* Ce4OsGa (space group C2/c): r2SCAN+rVV10 calculated bandgap energy 0.00 eV
* Nb14Ba13O42 (space group P-1): hybrid DFT (HSE06) calculated bandgap energy 0.00 eV
* TaCs10AsS8Cl4 (space group Imm2): HSEsol calculated bandgap energy 3.56 eV
* Sr2PoTe (space group P4/nmm): DD-r2SCANH with spin-orbit coupling calculated bandgap energy 2.13 eV
* Cu2ZnSnTe3Se (space group Cm): r2SCAN+rVV10 calculated bandgap energy 0.00 eV
* ordered Sr0.8Ca0.2O (space group I4/m): r2SCAN+rVV10 calculated bandgap energy 3.82 eV
* Zn2SiSe4 (space group I-42m), start: r²SCAN: GW (G0W0@r2SCAN) calculated bandgap energy 3.55 eV
* Nb2SrO4 (space group Pbcm): G0W0 with spin-orbit coupling calculated bandgap energy 1.85 eV
* CuAlGeSe4 (space group I-4): hybrid DFT (HSE06) calculated bandgap energy 2.02 eV [experiment: CuAlGeSe4 (tetragonal): band gap 2.25 eV]
* BeZn4S5 (space group I-4m2): hybrid DFT (HSE06) calculated bandgap energy 3.67 eV
* Al2Nb3ZrC2 (space group P3m1): DFT (r2SCAN) calculated bandgap energy 0.00 eV
* In2TeS4 (space group Pnna): DD-r2SCANH with spin-orbit coupling calculated bandgap energy 2.59 eV
* Ag8Hg3Ge4RuTe8S8 (space group C2): hybrid DFT (HSE06) calculated bandgap energy 0.54 eV
* thallium antimony ditelluride (TlSbTe2) (space group R-3m): hybrid DFT (HSE06) calculated bandgap energy 0.33 eV
* Tl4OTe (space group P21/m): r2SCAN+rVV10 calculated bandgap energy 0.00 eV
* In3AsSe6 (space group P-1): HSE06+D3 calculated bandgap energy 0.99 eV